Computed values

crystal	space group	method	calculated electronic band gap [eV]
HfTiMoCo	P4mm, No. 99	GGA-PBEsol	0.00